{"compound": "Mg3ICl5", "space_group": "P31m, #157", "method": "DFT (LDA)", "remark": "doubtful: it includes the strain energy of another functional's geometry", "formation energy referenced to the P-3m1 phases of MgI2 and MgCl2 [meV per atom]": 19.33}